Relaxed structures from a DFT study of the reaction Ga-N-H* + Ti(NMe2)4 → Ga-N-Ti(NMe2)3* + HNMe2 (next cycle's ligand exchange; following N-H* + GaMe3 → N-GaMe2* + CH4 and then N-GaMe2* + NH3 → N-GaMe(NH2)* + CH4 and then N-GaMe(NH2)* + NH3 → N-Ga(NH2)2* + CH4; the grafted Ga is bonded to one N and one NH2 of the surface) on β-Si3N4(0001) with 6.0 NH2 and 6.0 NH per nm²

They can include metastable forms, forms that only their symmetry keeps from distorting, and reference structures, such as a clean host or a free molecule. Many lattices were held, and may come from another functional. Learned potentials proposed many of the starting structures, and made any amorphous part.

A slab (6 C, 1 Ga, 65 H, 74 N, 45 Si and 1 Ti atoms), relaxed in r2SCAN+rVV10 with the first 60 atoms held:
192
Lattice="13.1581 0 0 -6.5791 11.3953 0 0 0 30" pbc="T T F"
H 10.907 0.976 6
H 6.859 1.361 6
H 1.971 1.461 6
H 4.328 4.775 6
H 0.28 5.159 6
H 8.55 5.26 6
H -2.251 8.573 6
H 6.859 8.958 6
H 1.971 9.058 6
H 4.546 1.866 6.36
H -0.657 2.727 6.36
H 9.268 3.005 6.359
H -2.033 5.664 6.36
H 5.922 6.525 6.36
H 2.69 6.803 6.359
H 4.546 9.463 6.36
H -0.657 10.323 6.36
H -3.89 10.602 6.359
N 8.772 0 7.197
Si 10.487 0.212 7.197
Si 7.731 1.378 7.197
Si 1.52 2.207 7.197
N -0.203 2.392 7.197
N 4.609 2.426 7.197
N 8.752 2.779 7.197
N 2.193 3.798 7.197
Si 3.908 4.011 7.197
Si 1.152 5.177 7.197
Si 8.099 6.006 7.197
N -1.97 6.225 7.197
N 6.376 6.19 7.197
N 2.173 6.577 7.197
N -4.386 7.597 7.197
Si -2.672 7.809 7.197
Si 7.731 8.975 7.197
Si 1.52 9.804 7.197
N -0.203 9.989 7.197
N 4.609 10.023 7.197
N -4.406 10.375 7.197
N 4.386 0 8.649
N 10.985 1.02 8.649
N 1.97 1.372 8.649
N 6.782 1.406 8.649
Si 5.059 1.591 8.649
Si -1.152 2.42 8.649
Si 9.251 3.586 8.649
N -2.193 3.798 8.649
N 4.406 4.818 8.649
N 0.203 5.205 8.649
N 8.549 5.171 8.649
Si -1.52 5.39 8.649
Si 5.427 6.218 8.649
Si 2.672 7.384 8.649
N 4.386 7.597 8.649
N -2.173 8.617 8.649
N 1.97 8.969 8.649
N 6.782 9.003 8.649
Si 5.059 9.188 8.649
Si -1.152 10.017 8.649
Si -3.908 11.183 8.649
Si 10.501 0.193 10.101
Si 7.745 1.393 10.098
Si 1.505 2.211 10.098
N -0.218 2.396 10.092
N 4.62 2.416 10.088
N 8.763 2.795 10.096
N 2.194 3.801 10.125
Si 3.914 3.999 10.101
Si 1.157 5.187 10.1
Si 8.085 6.011 10.102
N -1.962 6.212 10.094
N 6.357 6.191 10.1
N 2.181 6.589 10.095
N 8.766 7.602 10.125
Si -2.67 7.797 10.101
Si 7.726 8.99 10.117
Si 1.507 9.808 10.087
N -0.214 9.984 10.091
N 4.617 10 10.116
N -4.404 10.389 10.088
N 2.196 11.394 10.128
N 10.991 1.005 11.548
N 1.958 1.381 11.547
Si 5.084 1.574 11.533
Si 2.674 7.394 11.549
N 1.949 8.969 11.545
Si -1.17 9.996 11.544
Si -3.902 11.207 11.534
N 6.802 1.423 11.551
Si -1.164 2.412 11.551
Si 9.247 3.612 11.557
N -2.191 3.803 11.646
N 4.409 4.794 11.563
N 0.219 5.227 11.557
N 8.533 5.182 11.555
Si -1.504 5.392 11.559
Si 5.418 6.204 11.565
N -2.16 8.591 11.553
N 6.797 9.03 11.589
Si 5.072 9.199 11.615
N -2.183 11.39 11.608
N 4.385 7.595 11.663
N -0.151 2.426 12.927
N 4.555 2.41 12.913
N 8.751 2.747 12.943
N 6.424 6.21 12.944
N -2.005 6.258 12.944
Si 1.52 9.864 12.946
N -0.168 10.028 12.935
N -4.366 10.347 12.914
Si 10.496 0.225 13.015
Si 7.722 1.391 13.018
Si 1.54 2.2 13.016
Si 3.904 3.977 13.008
Si 1.143 5.149 13.019
Si 8.119 6.016 13.021
N 2.181 6.524 12.953
Si -2.683 7.826 13.023
Si 7.767 8.997 13.048
N 4.522 10.025 13.01
N -4.385 7.6 13.147
N 8.774 0.023 13.171
N 2.197 3.795 13.173
H 4.139 1.778 13.599
H 9.516 2.679 13.618
H -0.482 3.115 13.604
H -2.432 5.627 13.626
H 2.967 6.43 13.598
H -3.622 10.323 13.612
H -0.504 10.723 13.605
H 5.997 6.706 13.727
H 1.76 7.966 14.286
N 10.909 1.19 14.39
N 6.72 1.294 14.424
N 2.103 1.38 14.425
N 4.411 4.764 14.449
N 0.143 5.069 14.419
N 8.687 5.203 14.434
N -2.27 8.735 14.426
N 2.021 8.953 14.388
H 11.888 1.428 14.485
H 6.028 2.023 14.546
H 1.828 0.421 14.582
H 8.388 4.251 14.591
H 5.408 4.821 14.617
H -0.54 5.799 14.57
H -1.304 8.932 14.638
Ga 4.054 9.086 14.604
N 7.037 9.195 14.585
H 6.515 10.061 14.669
H 4.497 6.586 14.926
H 6.501 8.439 15.01
H 1.596 9.319 15.237
H 10.55 0.81 15.257
H 7.232 1.136 15.284
H 2.084 1.922 15.279
H 3.922 4.538 15.306
H 0.61 4.806 15.277
H 8.642 5.754 15.282
N 4.673 7.504 15.336
H -2.824 8.551 15.252
H 1.798 6.593 16.227
N 4.155 9.93 16.342
H 4.94 10.54 16.545
H 0.627 7.828 16.745
H 3.328 10.397 16.702
H 5.883 4.293 16.868
H 6.533 5.946 16.906
C 1.413 7.132 17.099
Ti 4.332 7.676 17.243
H 6.782 9.629 17.181
C 5.901 5.235 17.45
N 4.577 5.777 17.651
H 0.896 6.399 17.745
H 3.587 3.904 17.769
N 2.481 7.806 17.789
C 6.71 9.355 18.236
C 3.732 4.841 18.343
H 6.4 5.002 18.407
H 2.751 5.277 18.538
N 5.639 8.42 18.469
H 7.687 8.923 18.515
H 1.276 9.288 18.703
H 6.593 10.278 18.832
C 2.025 8.517 18.959
H 4.163 4.535 19.314
H 2.863 9.017 19.452
H 1.548 7.844 19.692
C 5.681 7.895 19.816
H 4.869 7.18 19.981
H 6.632 7.378 20.029
H 5.577 8.698 20.566

A slab (6 C, 1 Ga, 65 H, 74 N, 45 Si and 1 Ti atoms), relaxed in r2SCAN+rVV10 with the first 60 atoms held:
192
Lattice="13.1581 0 0 -6.5791 11.3953 0 0 0 30" pbc="T T F"
H 10.907 0.976 6
H 6.859 1.361 6
H 1.971 1.461 6
H 4.328 4.775 6
H 0.28 5.159 6
H 8.55 5.26 6
H -2.251 8.573 6
H 6.859 8.958 6
H 1.971 9.058 6
H 4.546 1.866 6.36
H -0.657 2.727 6.36
H 9.268 3.005 6.359
H -2.033 5.664 6.36
H 5.922 6.525 6.36
H 2.69 6.803 6.359
H 4.546 9.463 6.36
H -0.657 10.323 6.36
H -3.89 10.602 6.359
N 8.772 0 7.197
Si 10.487 0.212 7.197
Si 7.731 1.378 7.197
Si 1.52 2.207 7.197
N -0.203 2.392 7.197
N 4.609 2.426 7.197
N 8.752 2.779 7.197
N 2.193 3.798 7.197
Si 3.908 4.011 7.197
Si 1.152 5.177 7.197
Si 8.099 6.006 7.197
N -1.97 6.225 7.197
N 6.376 6.19 7.197
N 2.173 6.577 7.197
N -4.386 7.597 7.197
Si -2.672 7.809 7.197
Si 7.731 8.975 7.197
Si 1.52 9.804 7.197
N -0.203 9.989 7.197
N 4.609 10.023 7.197
N -4.406 10.375 7.197
N 4.386 0 8.649
N 10.985 1.02 8.649
N 1.97 1.372 8.649
N 6.782 1.406 8.649
Si 5.059 1.591 8.649
Si -1.152 2.42 8.649
Si 9.251 3.586 8.649
N -2.193 3.798 8.649
N 4.406 4.818 8.649
N 0.203 5.205 8.649
N 8.549 5.171 8.649
Si -1.52 5.39 8.649
Si 5.427 6.218 8.649
Si 2.672 7.384 8.649
N 4.386 7.597 8.649
N -2.173 8.617 8.649
N 1.97 8.969 8.649
N 6.782 9.003 8.649
Si 5.059 9.188 8.649
Si -1.152 10.017 8.649
Si -3.908 11.183 8.649
Si 10.502 0.19 10.1
Si 7.746 1.392 10.099
Si 1.506 2.212 10.096
N -0.216 2.399 10.088
N 4.622 2.418 10.09
N 8.761 2.795 10.096
N 2.194 3.802 10.129
Si 3.915 4 10.1
Si 1.157 5.188 10.1
Si 8.086 6.01 10.103
N -1.966 6.212 10.092
N 6.358 6.192 10.1
N 2.184 6.588 10.093
N 8.765 7.603 10.129
Si -2.672 7.797 10.099
Si 7.722 8.992 10.121
Si 1.508 9.808 10.088
N -0.214 9.986 10.09
N 4.617 9.996 10.122
N -4.404 10.39 10.088
N 2.197 11.394 10.127
N 10.999 1.001 11.541
N 1.962 1.383 11.544
Si 5.09 1.578 11.537
Si -1.165 2.413 11.545
Si 2.677 7.396 11.544
N -2.16 8.592 11.55
N 1.947 8.966 11.542
Si -1.167 9.998 11.544
Si -3.895 11.209 11.53
N 4.401 -0.001 11.609
N 6.806 1.425 11.554
Si 9.243 3.608 11.56
N -2.194 3.802 11.644
N 4.412 4.797 11.562
N 0.216 5.229 11.556
N 8.528 5.18 11.557
Si -1.508 5.39 11.556
Si 5.421 6.208 11.565
N 6.796 9.037 11.597
Si 5.068 9.2 11.634
N 4.386 7.593 11.666
N 4.563 2.417 12.922
N -0.142 2.451 12.911
N 8.755 2.741 12.949
N -2.013 6.254 12.94
N 2.187 6.517 12.941
N -0.165 10.028 12.933
N -4.351 10.35 12.91
Si 10.504 0.222 13.009
Si 7.729 1.38 13.022
Si 1.543 2.205 13.009
Si 3.905 3.983 13.001
Si 1.145 5.151 13.014
Si 8.115 6.019 13.021
N 6.418 6.208 12.952
Si -2.688 7.825 13.015
Si 1.524 9.855 12.953
N 4.514 10.012 13.037
N -4.389 7.602 13.15
Si 7.772 9.009 13.055
N 8.781 0.016 13.161
N 2.201 3.796 13.176
H 4.146 1.783 13.604
H 9.532 2.654 13.611
H -0.477 3.136 13.591
H -2.448 5.625 13.618
H 2.974 6.407 13.58
H -3.604 10.321 13.603
H -0.492 10.729 13.601
H 6.006 6.727 13.73
H 1.761 7.947 14.26
N 10.95 1.195 14.363
N 6.734 1.265 14.432
N 2.091 1.376 14.422
H 11.931 1.448 14.367
N 0.15 5.096 14.422
N 8.686 5.201 14.429
N -2.264 8.736 14.41
N 2.001 8.936 14.391
H 1.817 0.411 14.547
N 4.388 4.79 14.456
H -0.546 5.819 14.543
H 6.06 2.003 14.588
H 8.412 4.236 14.56
H 5.39 4.876 14.592
H -1.299 8.965 14.589
N 7.058 9.226 14.597
Ga 3.981 9.17 14.692
H 6.521 10.086 14.65
H 4.376 6.68 15.004
H 6.492 8.469 14.984
H 10.725 0.677 15.215
H -2.801 8.56 15.247
H 7.259 1.056 15.277
H 1.989 1.902 15.281
H 3.958 4.377 15.276
H 0.628 4.878 15.286
H 8.618 5.736 15.286
N 4.762 7.573 15.309
H 1.565 9.293 15.261
H 9.665 2.308 16.082
N 3.948 10.327 16.227
H 4.725 7.576 16.325
H 8.062 2.948 16.501
H -0.869 9.234 16.623
H 4.894 10.444 16.597
H 0.735 7.513 16.75
C 8.954 2.438 16.9
H -0.429 10.923 16.909
N 1.136 9.542 17.196
H 2.371 7.842 17.333
C -0.268 9.9 17.259
N 8.6 1.166 17.49
C 1.321 8.126 17.458
Ti 2.64 10.756 17.518
H 9.399 3.111 17.65
H 6.625 1.657 18.095
H -0.679 9.813 18.279
C 7.584 1.319 18.518
H 1.005 7.841 18.474
H 4.098 8.539 18.597
H 7.396 0.369 19.037
N 3.482 10.451 19.218
H 7.889 2.053 19.28
C 4.159 9.197 19.469
H 5.228 9.356 19.687
H 9.735 0.926 20.114
H 3.726 8.658 20.327
C 3.623 11.359 20.333
H 11.264 0.152 20.56
H 3.165 10.956 21.251

A slab (6 C, 1 Ga, 65 H, 74 N, 45 Si and 1 Ti atoms), relaxed in r2SCAN+rVV10 with the first 60 atoms held:
192
Lattice="13.1581 0 0 -6.5791 11.3953 0 0 0 30" pbc="T T F"
H 10.907 0.976 6
H 6.859 1.361 6
H 1.971 1.461 6
H 4.328 4.775 6
H 0.28 5.159 6
H 8.55 5.26 6
H -2.251 8.573 6
H 6.859 8.958 6
H 1.971 9.058 6
H 4.546 1.866 6.36
H -0.657 2.727 6.36
H 9.268 3.005 6.359
H -2.033 5.664 6.36
H 5.922 6.525 6.36
H 2.69 6.803 6.359
H 4.546 9.463 6.36
H -0.657 10.323 6.36
H -3.89 10.602 6.359
N 8.772 0 7.197
Si 10.487 0.212 7.197
Si 7.731 1.378 7.197
Si 1.52 2.207 7.197
N -0.203 2.392 7.197
N 4.609 2.426 7.197
N 8.752 2.779 7.197
N 2.193 3.798 7.197
Si 3.908 4.011 7.197
Si 1.152 5.177 7.197
Si 8.099 6.006 7.197
N -1.97 6.225 7.197
N 6.376 6.19 7.197
N 2.173 6.577 7.197
N -4.386 7.597 7.197
Si -2.672 7.809 7.197
Si 7.731 8.975 7.197
Si 1.52 9.804 7.197
N -0.203 9.989 7.197
N 4.609 10.023 7.197
N -4.406 10.375 7.197
N 4.386 0 8.649
N 10.985 1.02 8.649
N 1.97 1.372 8.649
N 6.782 1.406 8.649
Si 5.059 1.591 8.649
Si -1.152 2.42 8.649
Si 9.251 3.586 8.649
N -2.193 3.798 8.649
N 4.406 4.818 8.649
N 0.203 5.205 8.649
N 8.549 5.171 8.649
Si -1.52 5.39 8.649
Si 5.427 6.218 8.649
Si 2.672 7.384 8.649
N 4.386 7.597 8.649
N -2.173 8.617 8.649
N 1.97 8.969 8.649
N 6.782 9.003 8.649
Si 5.059 9.188 8.649
Si -1.152 10.017 8.649
Si -3.908 11.183 8.649
Si 10.496 0.196 10.097
Si 7.743 1.392 10.098
Si 1.506 2.209 10.099
N -0.216 2.398 10.09
N 4.617 2.413 10.091
N 8.757 2.797 10.094
N 2.194 3.8 10.129
Si 3.915 3.998 10.1
Si 1.158 5.188 10.1
Si 8.085 6.01 10.102
N -1.964 6.213 10.094
N 6.358 6.193 10.098
N 2.184 6.589 10.094
N -4.389 7.601 10.132
Si -2.667 7.798 10.103
Si 7.73 8.988 10.108
Si 1.508 9.806 10.093
N -0.216 9.981 10.094
N 4.617 10.003 10.11
N -4.401 10.387 10.092
N 2.194 11.394 10.122
N 10.983 1.015 11.534
N 1.957 1.374 11.549
N 6.798 1.419 11.548
Si 5.082 1.573 11.541
Si -1.167 2.412 11.548
N 1.958 8.972 11.548
Si -3.902 11.2 11.544
Si 9.241 3.608 11.557
N -2.196 3.802 11.644
N 4.413 4.797 11.56
N 0.215 5.224 11.553
N 8.525 5.182 11.559
Si -1.507 5.387 11.556
Si 5.416 6.209 11.559
Si 2.673 7.397 11.551
N -2.163 8.592 11.56
N 6.794 9.019 11.574
Si 5.067 9.208 11.609
Si -1.157 9.994 11.557
N -2.183 11.384 11.631
N 4.387 7.599 11.667
N -0.155 2.419 12.924
N 4.56 2.419 12.923
N 8.737 2.752 12.943
N -2.016 6.248 12.941
N 6.416 6.215 12.949
N 2.186 6.512 12.941
N -0.148 10.014 12.944
N -4.381 10.333 12.93
Si 10.499 0.236 13.004
Si 7.723 1.382 13.014
Si 1.534 2.2 13.012
Si 3.899 3.985 13.002
Si 1.141 5.146 13.015
Si 8.115 6.009 13.027
Si -2.679 7.82 13.025
Si 7.75 8.977 13.017
Si 1.549 9.851 12.977
N 4.572 10.056 13
N 8.782 0.026 13.149
N 2.195 3.789 13.166
N -4.387 7.597 13.177
H 4.141 1.787 13.606
H 9.516 2.663 13.603
H -0.493 3.095 13.611
H -2.436 5.612 13.62
H 2.982 6.395 13.567
H -3.62 10.282 13.61
H -0.481 10.713 13.613
H 6.021 6.814 13.671
H 1.887 7.983 14.319
N 10.864 1.236 14.369
N 6.728 1.271 14.421
N 2.1 1.38 14.423
N 4.367 4.81 14.448
N 0.136 5.062 14.413
N 8.676 5.188 14.434
N -2.244 8.729 14.426
N 2.122 8.975 14.389
H -0.534 5.808 14.543
N 6.822 9.015 14.488
H 1.82 0.418 14.556
H 11.84 1.425 14.553
H 6.049 2.002 14.582
H 8.404 4.225 14.575
H 5.362 4.968 14.56
H -1.266 8.94 14.57
Ga 4.223 9.178 14.668
H 6.547 9.935 14.819
H 10.4 0.902 15.205
H 7.223 1.03 15.271
H 2.018 1.91 15.281
H 3.986 4.374 15.281
H 0.635 4.873 15.273
H 8.673 5.718 15.295
H 3.944 6.682 15.274
H -2.687 8.434 15.286
H 7.285 8.541 15.256
H 1.801 9.307 15.302
N 4.31 7.549 15.657
H 5.28 7.338 15.877
H 0.61 7.32 16.146
N 4.421 10.113 16.277
H 4.717 11.071 16.405
H 2.173 6.568 16.529
C 1.364 7.175 16.944
H 0.005 9.428 17.197
N 1.86 8.429 17.455
Ti 3.769 8.92 17.645
H 9.353 0.277 17.707
H 0.865 6.58 17.732
H 6.848 7.162 17.708
H 4.911 5.626 18.009
C 0.757 9.204 17.981
H 6.68 8.846 18.273
H 1.101 10.15 18.398
N 4.961 7.682 18.527
C 6.393 7.812 18.486
C 9.768 0.223 18.717
H 10.574 0.975 18.791
H 3.444 6.262 18.793
C 4.537 6.329 18.78
H 0.218 8.664 18.779
N 3.674 10.289 19.006
H 8.981 0.534 19.425
H 6.86 7.519 19.441
H 4.903 5.963 19.753
C 4.165 10.21 20.364
H 4.969 10.944 20.546
H 4.554 9.211 20.566
H 3.367 10.428 21.093
